First-principles data

(001) tetragonal CuMgP surface [P4/nmm, #129], 12.2 Å thick film by GGA-PBEsol -> electron affinity (EA) 2.81 eV
(100) tetragonal Al₂InNP₂ surface [I4̄m2, #119], 5.6 Å thick film by TASK -> electron affinity (EA) 3.88 eV
(112̄0) rhombohedral Br₃CaK surface [R3̄, #148], 7.6 Å thick film by HSE -> electron affinity (EA) 2.06 eV
(112̄0) rhombohedral Al₂NP surface [R3m, #160], 8.7 Å thick film by LAK -> electron affinity (EA) 3.88 eV
GaInN₃Y, (100)-cut slab, approximately 11 Å thick, indexed in the ordered unit cell, with Sb on the outermost N sites by HISS -> electron affinity (EA) 3.90 eV
(100) orthorhombic BrIPb surface [Pnma, #62], 8.7 Å thick film by r²SCAN -> electron affinity (EA) 3.05 eV
(110) tetragonal LiSe₂Tl surface [I4̄2d, #122], 4.2 Å thick film by LDA -> electron affinity (EA) 4.31 eV
(110) Nowotny–Juza AsLiZn surface, 16.6 Å thick film by rev-vdW-DF2 -> electron affinity (EA) 3.53 eV
(010) monoclinic Al₂As₄Ga₃P surface [Cm, #8], 6.0 Å thick film by GGA-PBEsol -> electron affinity (EA) 5.02 eV
(100) orthorhombic Cd₃Mg₂S₃Se₂ surface [Imm2, #44], 4.2 Å thick film by HISS -> electron affinity (EA) 3.19 eV
(010) monoclinic CaRb₂Se₄Sn₂ surface [C2/m, #12], 6.2 Å thick film by BLYP (remark: doubtful: the cell's symmetry or starting geometry may have kept it from a lower structure) -> electron affinity (EA) 2.34 eV
Eu2CN2Cl2 [C2/m], (010) surface, 10.3 Å film by r²SCAN -> electron affinity (EA) 1.51 eV
(112̄0) rhombohedral Hg₂MgTe₄Zn surface [R3m, #160], 9.0 Å thick film by vdW-DF-cx -> electron affinity (EA) 3.85 eV
(112̄0) rhombohedral AlGa₄PSb₄ surface [R3m, #160], 8.5 Å thick film by r²SCAN -> electron affinity (EA) 3.95 eV
(110) cubic Ra₂Si surface [Fm3̄m, #225], 11.4 Å thick film by r²SCAN -> electron affinity (EA) 2.31 eV
(101) scheelite-type CaO₄W surface, 9.5 Å thick film by HSE -> electron affinity (EA) 1.18 eV
(100) tetragonal CGe₃Si₄ surface [I4̄2m, #121], 13.1 Å thick film by HSE12s+SOC -> electron affinity (EA) 4.65 eV
(010) orthorhombic ordered CdSe₀.₅Te₀.₅ surface [Pmn2₁, #31], 8.9 Å thick film by HSE06@PBE -> electron affinity (EA) 3.93 eV
SnGeSe4 [P-42c], (101) surface, 10.1 Å film by GGA-PBEsol -> electron affinity (EA) 4.59 eV
(001) scheelite-type F₄LiSc surface, 10.0 Å thick film by r2SCAN+rVV10 -> electron affinity (EA) 2.95 eV
SrLaAsS [R3m], (11-20) surface, 8.6 Å film by N12-SX -> electron affinity (EA) 2.27 eV
(100) tetragonal ordered CdSe₀.₈Te₀.₂ surface [I4̄, #82], 9.7 Å thick film by r²SCAN -> electron affinity (EA) 4.37 eV
(110) cubic AlIrMnNb surface [F4̄3m, #216], 8.6 Å thick film by HSE (remark: doubtful) -> electron affinity (EA) 4.52 eV
(100) tetragonal B₂NP surface [P4̄m2, #115], 10.1 Å thick film by r²SCAN -> electron affinity (EA) 4.85 eV